Calculated properties

DFT-r2SCAN predicts that AlIr3Y2Si4 (space group P-4m2) has a modulus of rigidity of 50.0 GPa, a Young's modulus of elasticity of 136 GPa, a Poisson's ratio σ of 0.36, a crystal density of 8.82 g/cm3, a bulk modulus of 165 GPa and an elastic anisotropy index Aᵁ of 0.34.